Computed values

Within DFT-PBEsol, Ba3Sc2Bi4 (C2/m) (under biaxial strain of +1.5% in the (100) plane) is found to have a calculated band-gap energy of 0.23 eV.
Within PET-MAD-S 1.6 (machine-learned potential), Ge4SSeTe2 (R3m) (40% unlike-species pairs, R3m ordering) is found to have an atomic volume of 25.2 Å^3/atom.